Simulation summary

[LAK with a full core hole on r2SCAN geometries] a-InGaZnO4 model prepared by cooling at 270 K/ps, O atom (neighbours Zn at 1.89 Å (which has 4 O), Zn at 2.00 Å (4 O), Zn at 2.02 Å (4 O), In at 2.23 Å (6 O)), melt-quench model no. 1, without defects, 1 eV smearing, energy calibration from the experimental ZnO peak position (remark: not checked against measurements; a learned potential made the glass): peak cross-section of the O K-edge absorption (1st of 3 peaks) = 1.03 Mb, peak cross-section of the O K-edge absorption (2nd of 3 peaks) = 0.68 Mb, peak cross-section of the O K-edge absorption (3rd of 3 peaks) = 0.41 Mb
[LAK with a full core hole on r2SCAN geometries] amorphous In-Ga-Zn oxide (In:Ga:Zn = 4:1:1), O atom (neighbours In at 2.05 Å (which has 5 O), In at 2.11 Å (6 O), Zn at 2.16 Å (5 O), In at 2.19 Å (6 O)), defect-free, quenched sample 3, 1 eV broadening, energy scale calibrated to ZnO's measured peak (remark: not checked against measurements; a learned potential made the glass): peak cross-section of the O K-edge absorption (1st of 4 peaks) = 0.85 Mb, peak cross-section of the O K-edge absorption (2nd of 4 peaks) = 0.81 Mb, peak cross-section of the O K-edge absorption (3rd of 4 peaks) = 0.69 Mb, peak cross-section of the O K-edge absorption (4th of 4 peaks) = 0.40 Mb
[r2SCAN with a full core hole] amorphous In-Ga oxide (In:Ga = 3:1), O atom (neighbours In at 2.12 Å (which has 5 O), In at 2.14 Å (5 O), In at 2.16 Å (6 O), In at 2.34 Å (7 O)), defect-free, quenched sample 1, 1 eV broadening, energy scale calibrated to ZnO's measured peak (remark: not checked against measurements; a learned potential made the glass): peak cross-section of the O K-edge absorption (1st of 3 peaks) = 0.92 Mb, peak cross-section of the O K-edge absorption (2nd of 3 peaks) = 0.80 Mb, peak cross-section of the O K-edge absorption (3rd of 3 peaks) = 0.83 Mb
[r2SCAN with half a core hole] non-crystalline In–Ga–Zn oxide with [In]:[Ga]:[Zn] = 2:1:2, O atom (of a hydroxyl; neighbours Ga at 2.04 Å (which has 5 O), Ga at 2.07 Å (5 O), Zn at 2.13 Å (5 O); H at 0.974 Å; 0.97 Å from the defect) at interstitial H (charge +1; as a hydroxyl; nearest metals Ga at 2.3 Å, Zn at 2.4 Å, Ga at 2.5 Å, Ga at 2.9 Å and In at 3.3 Å), spectrum broadened by 1 eV, photon energies calibrated using the experimental ZnO peak (remark: not checked against measurements; a learned potential made the glass; includes a lasting rearrangement of the glass): peak cross-section of the O K-edge absorption (1st of 3 peaks) = 1.55 Mb, peak cross-section of the O K-edge absorption (2nd of 3 peaks) = 1.00 Mb, peak cross-section of the O K-edge absorption (3rd of 3 peaks) = 0.76 Mb